With DFT (PBEsol), we obtain for the band of the Si-O stretch of OH bonded to Si (mixed with the bend of OH bonded to Si; motion of the slab's own bonds; 5 modes per cell) at the reacting site before the step O-H* + Si(nPr)Cl3 → O-SiCl3* + C3H8 on SiO2(101) (α-cristobalite, 4.9 single silanols/nm²) (slab model with a cell area of 1.6 nm²) an average length of the stretching bonds of 1.641 Å.